We ran GAM on SrCa2NAs [P4/mmm] and found that its lowest Γ-point phonon frequency excluding acoustic modes (imaginary reported as negative) is 56.72 cm⁻¹.

When B3 beryllium sulfide (under biaxial strain of +1% in the (111) plane) is calculated with HSE06, the theoretical band-gap energy is 4.13 eV. In experiments on unstrained BeS (F-43m), the band gap is 5.5 eV.

We ran HSE06 on Mo5Ta3 [No. 69] and found that its density of states N(E) averaged over approximately EF ± 0.2 eV is 0.412 states/eV per atom.

When Al2Se5 [C2/m] (-3% uniaxial strain along [010], other dimensions held) is calculated with HSE06+D3(BJ), the energy relative to the unstrained structure is 7.572 meV/atom and the σ (uniaxial, tension positive) is -3.575 GPa.

When VSeCl [C2/m] is calculated with rVV10, the ΔEf is -1.01 eV/atom.

When TaMo2VS8 [No. 25] (+4.5% shear, axes [010] and [100]) is calculated with mBEEF, the density of states N(E) averaged over approximately EF ± 0.4 eV is 0.460 states/eV per atom.

When SnBaTe2 [No. 166] is calculated with PBEsol, the me* is 0.20 m_0.

When AlGa4YAs6 [No. 156] is calculated with r2SCAN+D3(BJ), the ΔEf is -0.54 eV/atom.

We ran WC on Cs2MgGeCl6 [Fm-3m] and found that its me* is 0.40 m_0.

We ran PET-MAD-S 1.6 (machine-learned potential) on TiLaAs [No. 129] and found that its cell volume per atom is 22.7 A^3/atom.

We ran LDA on Ga3SbN3As [No. 156] (remark: without LO-TO splitting) and found that its ω_max(Γ) is 718 cm⁻¹.

We ran LDA+U on Al2Ge4O11 [No. 2] and found that its theoretical band-gap energy is 1.82 eV.